Computed values

DFT (PBEsol) predicts that SnSi3 (R3m, no. 160) has an atomic volume of 23.3 Å³ per atom.
SCAN predicts that PtRh2Hf (P4/mmm, no. 123) has a density of electronic states g(E) within roughly 0.2 eV on either side of the Fermi level of 0.521 states/eV per atom and a mean Fermi speed of 5.394 10⁵ m/s.
rVV10 predicts that SnTeHBr (R3m, no. 160) has a density of electronic states g(E) within roughly 0.2 eV on either side of the Fermi level of 0.392 states/eV per atom and a mean Fermi speed of 6.425 10⁵ m/s.
DFT (r2SCAN) predicts that ScZn2Al3 (P6/mmm) has a formation energy per atom of -0.15 eV atom⁻¹.
DFT (r2SCAN) predicts that Mo5Nb3 (Fmmm, no. 69) has a λ_ep of 0.286 and an electron mean free path (EMFP) at 300 K of 16.89 nm.
r2SCAN+SOC predicts that CuNiTe (F-43m, no. 216) (ε_biax = -1% in the (001) plane) has a theoretical band gap of 0.00 eV.
EV93 predicts that In4TeSe2S (Pm, no. 6) has a hole effective mass (harmonic mean over directions) of 0.304 mₑ.
hybrid DFT (HSE06) gives chalcopyrite CuGaS2 (I-42d) (-3% uniaxial strain along [110], other dimensions held) a theoretical band gap of 2.28 eV. When unstrained CuGaS2 (chalcopyrite, I-42d) is measured, the band gap is 2.43 eV (300 K).
DFT-LDA predicts that hexagonal FeInO3 (P6_3/mmc, no. 194) (remark: not the ground state) has a density of electronic states g(E) within roughly 0.2 eV on either side of the Fermi level of 0.765 states/eV per atom, a spin polarization near the Fermi level of -65.68 % and a largest single-site spin moment (m_max) of 2.411 μB.
MACE-MPA-0 (machine-learned potential) gives K2NaAs (F-43m) an atomic volume of 28.6 Å³ per atom.
DFT (PBEsol) predicts that 10H-SiC (P3m1) has a static dielectric constant ε_0 of 10.6. In the lab, SiC (6H, P63mc) shows a static permittivity of 9.7.
hybrid DFT (HSE06) predicts that Hg2Mn2STe3 (R3m, no. 160) has a theoretical band gap of 0.00 eV.
DD-RSH-CAM predicts that ZnSrC2O6 (R-3, no. 148) has a theoretical min. direct gap of 9.422 eV.
rVV10 predicts that Al2GaIn2As5 (R3m, no. 160) (at the lattice parameters of In2GaAl2P5) has a theoretical min. direct gap of 0.494 eV.
HISS gives PbCd2S3 (Imm2) (+4.5% uniaxial strain along [001], other dimensions held) a theoretical min. direct gap of 2.923 eV.
DFT (PBEsol) predicts that HgSr2O2Cl2 (C2/m, no. 12) (ε_biax = +1% in the (001) plane) has an atomic volume of 21.8 Å³ per atom.
DFT (r2SCAN) gives ZnY2Si2 (Immm, no. 71) a λ_ep of 0.623 and an electron mean free path (EMFP) at 300 K of 3.657 nm.
hybrid DFT (HSE06) predicts that Ba4SbCl5 (Immm, no. 71) has a theoretical band gap of 1.95 eV.
DFT (r2SCAN) gives Pd2MoTa (Cmmm, no. 65) a theoretical band gap of 0.00 eV.
r2SCAN+rVV10 predicts that RhHfSi2 (Pmn2_1, no. 31) (at the lattice parameters of HfNiSi2) has a density of electronic states g(E) within roughly 0.2 eV on either side of the Fermi level of 0.329 states/eV per atom.
r2SCAN+D3(BJ) predicts that CdNbI4 (C2/m, no. 12) has an a-axis length of 14.98 angstrom, a b lattice parameter of 3.894 angstrom, a unit cell dimension c of 7.762 angstrom, a calculated density of 5.842 g/cc, an average nearest-neighbor distance of 2.859 angstrom and a β (conventional cell) of 116.5 degrees.
WC predicts that Al3CuNiPdY3 (P-6, no. 174) has a density of electronic states g(E) within roughly 0.2 eV on either side of the Fermi level of 0.751 states/eV per atom.
BEEF-vdW gives AuCaSrP (F-43m, no. 216) a hole effective mass (harmonic mean over directions) of 0.177 mₑ, an arithmetic mean of the Voigt and Reuss shear moduli of 22.17 GPa, an isotropic Young's modulus in the Voigt–Reuss–Hill (VRH) scheme of 57.13 GPa, an elastic stiffness coefficient c11 of 108.4 GPa and an elastic stiffness coefficient c12 of 13.32 GPa.
DFT (PBEsol) gives Hf2AgGa (Fm-3m) a formation energy per atom of -0.21 eV atom⁻¹.
bond-order (force field) gives Cd6Te5Se (Cm, no. 8) (+2.25% biaxial strain in (010), no Poisson relaxation) (remark: without LO-TO splitting) a maximum zone-center phonon frequency (no LO-TO splitting) of 190 cm-1.
hybrid DFT (HSE06) gives PbNiZr2 (P2_1/m, no. 11) a theoretical band gap of 0.00 eV.
PET-OMat-S (machine-learned potential) predicts that Mg2Zn2STe3 (Pm) has an arithmetic mean of the Voigt and Reuss shear moduli of 16.40 GPa, an isotropic Young's modulus in the Voigt–Reuss–Hill (VRH) scheme of 43.25 GPa, a Hill-averaged Poisson ratio of 0.319, a v_L (polycrystal) of 3.827 km s⁻¹, an aggregate shear-wave velocity V_S of 1.974 km s⁻¹ and a θ_D from elastic constants of 213.4 K.
DFT (r2SCAN) gives ZnLaSi (Imma, no. 74) a calculated density of 5.728 g/cc, an average nearest-neighbor distance of 2.695 angstrom, an a-axis length of 4.120 angstrom, a b lattice parameter of 8.912 angstrom, a unit cell dimension c of 7.338 angstrom and an average distance from the Si site to its 4 nearest neighbors of 2.624 angstrom.
DFT-LDA gives Pb5Se4Te (R-3m) (at 6 GPa) a theoretical band gap of 0.18 eV.
hybrid DFT (HSE06) predicts that Pb5C2Ge2Sn (R3m, no. 160) has an atomic volume of 25.3 Å³ per atom.
DFT (PBEsol) gives Bi5SbO8S (P1, no. 1) (remark: doubtful: the cell and its end members may not have kept one structure) an enthalpy of mixing ΔH_mix from the R-3 end members Bi6O8S and Sb6O8S of 0.699 meV per atom.
hybrid DFT (HSE06) gives InGa2Sc2N5 (Immm, no. 71) an average distance between Ga and its 6 nearest neighbours of 2.199 angstrom.